* InGaZnO4 with an amorphous structure, Ga atom (bonded to 4 O at 1.83 to 1.86 Å), defect-free, quenched sample 5: r2SCAN with semicore states (remark: such values missed their lab check; a learned potential made the glass) ⁷¹Ga QCC (C_Q) -10.1 MHz